Simulation summary

When BaGeN2 (No. 129) is calculated with SevenNet-0 (machine-learned potential), the formation enthalpy is -0.3 eV/atom.
When CaSc3 (No. 187) is calculated with SCAN (remark: doubtful: it includes the strain energy of another functional's geometry), the formation enthalpy is 0.1 eV/atom.
We ran PBEsol on Zn4Se3Te (No. 160) and found that its formation enthalpy is -0.6 eV/atom.
We ran BEEF-vdW on MgVAsO2F8 (No. 8) and found that its formation enthalpy is -2.5 eV/atom.
When MgAgInSe3 (No. 8) is calculated with revTPSS (remark: doubtful: it includes the strain energy of another functional's geometry), the formation enthalpy is -0.6 eV/atom.
When NaAgFeBr4 (No. 10) is calculated with SevenNet-0 (machine-learned potential), the formation enthalpy is -0.8 eV/atom.
When Au3TaSe2Te2 (No. 35) is calculated with PET-OMAD-S (machine-learned potential), the formation enthalpy is -0.2 eV/atom.
We ran AM05 on Mg4HgZnO6 (No. 164) and found that its formation enthalpy is -2.1 eV/atom.
We ran rev-vdW-DF2 on Mg4Au4GaHg3 (P-43m) (remark: doubtful: it includes the strain energy of another functional's geometry) and found that its formation enthalpy is -0.3 eV/atom.
We ran optB88-vdW on VRuPt2 (P4/mmm) (remark: doubtful: it includes the strain energy of another functional's geometry) and found that its formation enthalpy is -0.4 eV/atom.
We ran r2SCAN on InGa4As2P3 (R3m) and found that its formation enthalpy is -0.4 eV/atom.
We ran PET-MAD-S 1.6+D3(BJ) (machine-learned potential) on rock-salt RaSe and found that its formation enthalpy is -2.1 eV/atom.
When In2Al3As5 (No. 160) is calculated with PBEsol, the formation enthalpy is -0.3 eV/atom.
We ran PET-OMAD-S (machine-learned potential) on B2CS (No. 122) and found that its formation enthalpy is -0.3 eV/atom.
We ran MACE-MPA-0 (machine-learned potential) on LaLuS3 (No. 63) and found that its formation enthalpy is -2.2 eV/atom.
We ran LDA on HfNb3S6 (No. 148) and found that its formation enthalpy is -1.3 eV/atom.
When Mg2SeTe (R-3m) is calculated with r2SCAN, the formation enthalpy is -1.2 eV/atom.
When PdAl2 (No. 225) is calculated with RPA@r²SCAN, the formation enthalpy is -0.6 eV/atom.
We ran LDA on Hf2PdN (No. 194) (remark: doubtful: it includes the strain energy of another functional's geometry) and found that its formation enthalpy is -1.3 eV/atom.
We ran PBEsol on Cr2PtAu5 (No. 139) and found that its formation enthalpy is 0.1 eV/atom.
When Ca3MgRh4N4 (No. 139) is calculated with HSE06, the formation enthalpy is -0.5 eV/atom.
When Cu2GeTe3 (No. 157) is calculated with SOGGA, the formation enthalpy is 0.0 eV/atom. Measurements on Cu2GeTe3 (phase not stated) find a formation enthalpy of -92 kJ/mol (298 K, EMF).
We ran HSE06 on SrSnWO6 (No. 149) and found that its formation enthalpy is -2.2 eV/atom.
We ran MS-B86bl on BeZnCd2SeTe3 (No. 38) and found that its formation enthalpy is -0.4 eV/atom.
We ran PET-MAD-S 1.6 (machine-learned potential) on GaAl3P3Sb (Pmm2) and found that its formation enthalpy is -0.5 eV/atom.
When TiRuPt (No. 194) is calculated with HSE06 (remark: doubtful: it includes the strain energy of another functional's geometry), the formation enthalpy is -0.8 eV/atom.
We ran PET-OMat-S (machine-learned potential) on VPt2Ni2 (No. 12) and found that its formation enthalpy is -0.3 eV/atom.
We ran PBEsol on Mg2VO4 (No. 12) and found that its formation enthalpy is -2.5 eV/atom.
When NbRu5Al4 (No. 123) is calculated with LDA (remark: doubtful: it includes the strain energy of another functional's geometry), the formation enthalpy is -0.6 eV/atom.
We ran WC on Be2Cd2Se3S (No. 8) (remark: doubtful: it includes the strain energy of another functional's geometry) and found that its formation enthalpy is -0.7 eV/atom.
When Ca2Au2Ag2Si3Ge (No. 5) is calculated with PET-MAD-S 1.6 (machine-learned potential), the formation enthalpy is -0.4 eV/atom.
When Cs2K3NaH4Br2 (No. 38) is calculated with PET-MAD-S 1.6+D3(BJ) (machine-learned potential), the formation enthalpy is -0.9 eV/atom.